BaCdBiF (P4/nmm) | SevenNet-l3i5+D3(BJ) (machine-learned potential) (remark: doubtful: the cell is unstable against strain in DFT) | bulk modulus 52 GPa
Ca2RuH6 (111) surface (Fm-3m), 16.4 Å thick film | DFT-HSE06 | theoretical band gap 3.87 eV
SrSnO3 (Imma), Sn-site vanadium, on 1 of 6 sublattice sites | DFT-HSE06 (remark: doubtful) | theoretical widest gap near the Fermi level 2.959 eV; vs measured: undoped SrSnO3 (Pnma): band gap = 3.93 eV
KRb3Li4Te4 (I4mm) | DFT-HSE06 | elastic Debye temperature 185.3 K